Calculations on the reaction C5HF6O2* + H2O → Hhfac + OH* at a full inhibitor layer of hexafluoroacetylacetone (enol) (bound by Hhfac → C5HO2F6* + ½ H2; 2.0 per nm²) on bare W(110) (1.48 nm² cell) with r2SCAN+rVV10 yield a F–W separation at the saddle point for the bond that breaks of 2.59 Å, a TS imaginary frequency (lower bound) of 648 cm^-1 and a zero-point correction to the activation energy measured from the separated reactants of 0.00 eV.